bare β-Mo2N(001), surface N atom (bonded to 5 Mo; level with the surface's top heavy atom; one of 8 alike) by r²SCAN+rVV10 -> shortest bond length N-Mo 2.14 Å, longest bond length N-Mo 2.18 Å